Computed values

Crystal; Symmetry; Theory; Remark; Density of states within about 0.4 eV of the Fermi level [states/eV per atom]
ScRh2NiB; P4/mmm, #123; vdW-DF; doubtful: the average over energy may be far from the value at the Fermi level itself, and can even change the other way; 0.162